## reconstructed amorphous Al₂O₃ with F, one impact of a neutral 25 eV Ar atom, incident along the normal, on a line that passes 1.32 Å from F 0.7 Å above the top and 1.45 Å from Al 0.5 Å below the top, slab at 0 K, at the moment of the greatest force on the projectile
RPBE on r2SCAN geometries results
remark: not checked against measurements; one trajectory, not a mean; a learned potential made the glass
potential energy referenced to the undisturbed surface and a distant projectile: 8.49 eV

## (1̄11)-oriented monoclinic HfO₂ after surface hydroxylation (2.3 × 10¹⁴ terminal and 2.3 × 10¹⁴ bridging OH groups/cm²), surface O atom (bonded to Hf, and to Zr of the adsorbate; 0.3 Å above the adsorbate-free surface's top heavy atom) beside the adsorbed product of the step O-H* + O-Zr(C5H5)(NMe2)2* → (O)2Zr(C5H5)(NMe2)* + HNMe2 (earlier: ZrCp(NMe2)3 binds at O-H and loses NMe2 as HNMe2), coverage 0.76 per nm²
r2SCAN on r2SCAN+rVV10 geometries results
remark: the product may have lower forms
atoms-in-molecules (AIM) charge on O in the ground state: -1.21 e
O Bader charge (core-hole state, incl. hole charge): -0.74 e

## NiCl2 adsorbed on Ni/Si-terminated NiSi(111) precovered with 2.6 Si per nm², 1.16 nm² cell
r2SCAN+rVV10//rev-vdW-DF2 results
remark: the same calculation in rev-vdW-DF2 missed its lab check on clean surfaces; it may split as it lands
adsorption energy E_ads (negative = bound): -3.43 eV
change in E_ads with respect to the pristine surface (positive = less strongly bound): 0.63 eV

## gaseous Se(NEt2)(OH), name: (diethylamido)(hydroxo)selenium
CCSD(T)//ωB97X-D3(BJ) results
remark: not checked against measurements; the ion is at best metastable
AIE: 7.65 eV

## monoclinic ZrO₂, interstitial nitrogen atom, net spin 1 μB at charge -2 and 0 μB at charge -3
r2SCAN + one-dimensional multiphonon theory with HSE06 coupling results
remark: one charge is never the lowest (negative U); the carrier changes its orbital on the way; other routes probably dominate; such values missed their lab check badly, and real capture can be far faster
electron-capture cross section of the -2 charge state at room temperature, direct multiphonon process: 1.5e-21 cm²

## w-AlN, complex formed by scandium incorporated on the aluminum sublattice and oxygen incorporated on the nitrogen sublattice, charge 0, spin 1/2, about C1 symmetry
PBEsol on HSE06 geometries results
sum of Al atomic spin populations: 0.36 electrons
sum of N atomic spin populations: 0.25 electrons
sum of O atomic spin populations: 0.07 electrons
sum of Sc atomic spin populations: 0.32 electrons

## TiN(111), with a full layer of O in the places of the next N, and H on one O in three, reaction O-H* + WF6 → O-WF5* + HF (first ligand exchange), 0.93 nm² cell
transition-state theory on rev-vdW-DF2//r2SCAN+rVV10 results
remark: r2SCAN+rVV10 missed its lab check on barriers
log10 r (r in s⁻¹ per free site), from the gas phase at 1 Torr and 100 °C: 0.7
log10 r (r in s⁻¹ per free site), from the gas phase at 1 Torr and 200 °C: 0.9
log10 r (r in s⁻¹ per free site), from the gas phase at 1 Torr and 300 °C: 1.0
log10 r (r in s⁻¹ per free site), from the gas phase at 1 Torr and 400 °C: 1.1
log10 of the rate coefficient in s⁻¹ for crossing the barrier out of the adsorbed state at 100 °C: 1.4
log10 of the rate coefficient in s⁻¹ for crossing the barrier out of the adsorbed state at 200 °C: 3.6

## zinc-blende ZnSe, complex formed by an interstitial hydrogen atom and lithium incorporated on the zinc sublattice, charge 0, C3v symmetry, local vibrational mode: the highest of 3, mainly a stretch of Se-H
RPBE at r2SCAN's lattice results
remark: the cell may be too small
ω_harm (64-site cell, 1 k-point): 2236 cm-1

## 4H-SiC [P6₃mc], complex formed by gallium incorporated on the silicon sublattice and chlorine incorporated on the carbon sublattice, 4H polytype, charge -2, on the C site with 4 Si at 1.88 to 1.90 Å and the Si site with 4 C at 1.88 to 1.89 Å, atom: Ga with 3 C at 1.94 Å and 1 Cl at 2.30 Å, part of the defect
r2SCAN ΔSCF results
remark: such values missed their lab check, which had only other elements
Ga 2p binding energy minus that of gallium substituting for silicon in charge state -1: 0.70 eV
initial-state contribution to the Ga 2p core-level shift relative to substitutional Ga on the Si site in charge state -1: 0.68 eV
final-state relaxation contribution to the Ga 2p BE shift (reference: Ga on the Si sublattice at charge -1): 0.02 eV

## vacancy on the Ga site near the interface of SiO₂ on both polar surfaces of GaN, 0.6 Å into the GaN from interface 1, the Ga face, (0001), of GaN against SiO2, at a site bonded to 3 N + 1 O
HSE06 results
remark: one site in one model; a metastable level; a nearby site is lower; a lower state of another sort isn't counted; includes a wider rearrangement of the stack; this method missed its lab check
ET,vert(-1→-2) − EV(GaN): 2.80 eV
reorganization energy in the final charge state, q = -1 → -2: 0.77 eV
ET,vert(-2→-1) − EV(GaN): 1.37 eV
reorganization energy in the final charge state, q = -2 → -1: 0.67 eV
total mass-weighted displacement, -1/-2: 2.1 amu^½ Å

## α-cristobalite SiO₂ (101) with silanol number αOH = 4.9 nm⁻² (single silanols), C atom (in C7H9MgO3; bonded to H and 2 C; C-C 1.37 to 1.50 Å) of the adsorbed product of the step O-Mg(EtCp)* + O3 → O-Mg(EtCpO3)* (earlier: Mg(EtCp)2 binds at O-H and loses EtCp as EtCpH), coverage 0.61 per nm²
r2SCAN ΔSCF on r2SCAN+rVV10 geometries results
remark: its lab check passed, but had no case like this; the product may have lower forms
C 1s binding energy (referenced to the vacuum level of the adsorbate-free surface, calibrated to one measured line): 288.97 eV

## bare Co(0001), N atom (in NH2; bonded to 2 H, and to 2 Co of the surface) of the adsorbed product of the step NH3 → NH2* + H* (NH3 dissociates at a bond to H), coverage 1.19 per nm²
r2SCAN on r2SCAN+rVV10 geometries results
remark: the product may have lower forms
atoms-in-molecules (AIM) charge on N in the ground state: -1.23 e
N Bader charge (core-hole state, incl. hole charge): -1.26 e
change in adsorbate Bader electron population from the ground state to the core-hole state (overestimates electron transfer): 0.55

## bixbyite In₂O₃ [Ia3̄], chromium incorporated on the indium sublattice, charge +2, spin 1/2, on the In site with 6 O at a mean 2.19 Å, about C2 symmetry, nucleus: O with 1 Cr at 1.82 Å and 3 In at 2.32 to 2.36 Å, 1.82 Å from the atom with the most spin, mean of 2 alike
DD-PBE0 on HSE06 geometries results
remark: the sign means little, as η is near 1
e²qQ/h for ¹⁷O: 3.64 MHz

## amorphous In-Ga-Zn-O (In:Ga:Zn = 1:4:1), Ga atom (bonded to 5 O; 2.57 Å from the defect) at an O vacancy (charge 0; the missing O was bonded to 1 In, 1 Ga and 1 Zn; nearest metals In at 2.3 Å, Zn at 2.3 Å, Ga at 2.6 Å, Ga at 2.6 Å and Zn at 3.2 Å)
LAK on r2SCAN geometries results
remark: such values missed their lab check; a learned potential made the glass; it may ionize in a larger cell; includes a lasting rearrangement of the glass
⁷¹Ga QCC (C_Q): -23.9 MHz

## uncharged 180° domain wall in an SnS-type monolayer of Ge2STe (Ge and S above, Ge and Te below), started on a row with an upper metal, two walls per 6 cells
LDA results
remark: not checked against measurements; the wall may be at a saddle, and functionals differ widely
σDW (negative if stripe domains are more stable): 53.96 meV/Å
polar displacement ratio u_max/u0 (peak between walls over uniform layer): 0.95

## Si(100)-(2×1) with every dimer capped by one OH and one H, the OH groups aligned on one side of the row, N atom (bonded to 2 C and Al; accepting an H bond from O) of intact adsorbed Al(NMe2)3, coverage 0.85 per nm²
r2SCAN ΔSCF on r2SCAN+rVV10 geometries results
remark: its lab check passed, but had no case like this; the surface is metastable, as it has a lower form; at best metastable, as a reacted form is lower
N 1s binding energy (referenced to the vacuum level of the adsorbate-free surface, calibrated to one measured line): 402.37 eV